When a single Ru adatom on monolayer MoS2 under 3% of biaxial tension is calculated with r²SCAN+rVV10, the d_min(adatom–S) at the saddle point of the lowest-energy hopping path is 2.19 Å, the height h at the TS of the most favorable hop, above the top atom of the clean surface is 1.23 Å, the net atomic charge from Bader analysis at the saddle of the easiest hop is 0.47 e and the size of the adatom's Hirshfeld spin moment at the activated state of the easiest hop is 1.64 μB.